Calculated properties

YScIrNi [F$\bar{4}$3m, cubic] by SCAN → N(E) within ~0.2 eV of E$_{F}$ 0.524 states/eV per atom, average v$_{F}$ 6.036 10⁵ m/s
Mg$_{2}$Pd$_{3}$Sb [P$\bar{3}$m1, trigonal] by HSE12 → computed energy band gap 0.00 eV